DFT results

Within G0W0 with the Bethe-Salpeter equation (from r²SCAN), RbZn2PS [I4mm] is found to have a calculated E_g^opt (G0W0+BSE) of 2.89 eV, a lowest direct exciton energy (G0W0+BSE) of 2.93 eV and a calculated binding energy of the exciton associated with the optical gap of 0.24 eV. Ca10O(PO4)6 [P-6] was studied in G0W0 with the Bethe-Salpeter equation (from r²SCAN), where its calculated E_g^opt (G0W0+BSE) equals 4.15 eV, its lowest direct exciton energy (G0W0+BSE) equals 4.16 eV and its calculated binding energy of the exciton associated with the optical gap equals 1.26 eV. Ga2B3P5O20 [C2] was studied in G0W0 with the Bethe-Salpeter equation (from r²SCAN), where its calculated E_g^opt (G0W0+BSE) equals 8.30 eV, its lowest direct exciton energy (G0W0+BSE) equals 8.35 eV and its calculated binding energy of the exciton associated with the optical gap equals 1.18 eV. Within G0W0 with the Bethe-Salpeter equation (from r²SCAN), LiPO3 (lithium metaphosphate) [Pbcn] is found to have a calculated E_g^opt (G0W0+BSE) of 8.87 eV, a lowest direct exciton energy (G0W0+BSE) of 8.87 eV and a calculated binding energy of the exciton associated with the optical gap of 1.09 eV.